First-principles data

PET-OMat-S (machine-learned potential) gives the (110) surface of Ga2SeS [Pmn21, orthorhombic] (10.4 Å film) a surface energy per unit area of 0.40 J m-2.

MACE-MPA-0 (machine-learned potential) gives the (100) surface of gold [I4/mmm, tetragonal] (5.1 Å film) a surface energy per unit area of 0.97 J m-2. Measurements on Au (Fm-3m) find a mean surface energy of 1.41 J/m² (at melting point, in vacuum, zero creep).

DFT-PBE predicts that the (11-20) surface of ZnK4P2 [R-3m, rhombohedral] (8.4 Å film) (remark: doubtful: it includes the strain energy of another functional's geometry) has a surface energy per unit area of 0.40 J m-2.

DFT-PBEsol predicts that the (001) surface of keatite (silicon(IV) oxide) (9.1 Å film) has a surface energy per unit area of 2.05 J m-2. In the lab, SiO2 (phase not stated) shows a mean surface energy of 0.3 J/m².

SevenNet-0 (machine-learned potential) predicts that the (110) surface of antifluorite dimagnesium plumbide (9.8 Å film) has a surface energy per unit area of 0.46 J m-2.

DFT-PBEsol gives the (100) surface of Al2NiCo [P21, monoclinic] (13.7 Å film) a surface energy per unit area of 2.04 J m-2.

WC predicts that the (001) surface of Sn4Pt [Ccce, orthorhombic] (9.8 Å film) (remark: doubtful: it includes the strain energy of another functional's geometry) has a surface energy per unit area of 0.86 J m-2.

DFT-PBEsol predicts that the (010) surface of InGaS2Te [Imm2] (15.0 Å film) has a surface energy per unit area of 0.40 J m-2.

SCAN gives the (100) surface of SnTiSr2O6 [I4/m, tetragonal] (11.2 Å film) (remark: doubtful: it includes the strain energy of another functional's geometry) a surface energy per unit area of 1.31 J m-2.

DFT-PBEsol gives the (001) surface of PtS2 [Pnnm] (9.2 Å film) a surface energy per unit area of 0.63 J m-2.

MACE-MPA-0 (machine-learned potential) gives the (001) surface of orthorhombic cobalt ditelluride [Pnnm, orthorhombic] (9.8 Å film) a surface energy per unit area of 0.59 J m-2.

PBE+D3 predicts that the (10-10) surface of AlInO3 [P63/mmc, hexagonal] (11.3 Å film) (remark: doubtful: it includes the strain energy of another functional's geometry) has a surface energy per unit area of 1.27 J m-2.

DFT-PBE predicts that the (110) surface of ReWB [Fmmm, orthorhombic] (6.1 Å film) has a surface energy per unit area of 3.21 J m-2.

PET-OMat-S (machine-learned potential) gives the (100) surface of NbTiO4 [I-4m2, tetragonal] (3.9 Å film) a surface energy per unit area of 0.52 J m-2.

DFT (LDA) predicts that the (100) surface of CuBiSeO [P4/nmm, tetragonal] (5.8 Å film) has a surface energy per unit area of 0.73 J m-2.

PET-OMat-S (machine-learned potential) predicts that the (001) surface of CrSi [P213] (4.5 Å film) has a surface energy per unit area of 1.80 J m-2.